## MnSnO3 [R32, no. 155]
DFT-PBEsol results
remark: not the ground state
net magnetic moment: 1.0 μB per atom

## CoAgCu3 [Imm2], (010) surface, 7.2 Å film
DFT-PBEsol results
net magnetic moment: 0.3 μB per atom

## (101) FeGe2 surface [I4/mcm, no. 140], film thickness 3.7 Å
DFT-PBE results
remark: not the ground state
net magnetic moment: 0.6 μB per atom

## Mn2Sb [P4/nmm], (100) surface, 3.9 Å film
DFT-PBE results
remark: not the ground state
net magnetic moment: 2.4 μB per atom